Computed values

Mg10ZnO11HF in R3m was studied in r2SCAN+rVV10, where its smallest energy separation to the next band among states near the valence band maximum equals 0.00 eV, its hole effective mass in the lightest direction equals 2.07 m_0, its energy separation between the VBM and the opposite-spin valence band edge equals 0.00 eV and its splitting between the top two valence bands at the VBM equals 0.00 eV.